{"compound": "wurtzite GaN", "system": "Si_Ga-Cd_Ga, charge +1, spin 1/2, about C1 symmetry, nucleus: Ga with 4 N at 1.92 to 1.99 Å, 1.95 Å from the atom with the most spin", "method": "DD-PBE0 on HSE06 geometries", "⁶⁹Ga quadrupole coupling constant [MHz]": -15.0, "Voronoi atomic spin population ρ [electrons]": -0.004}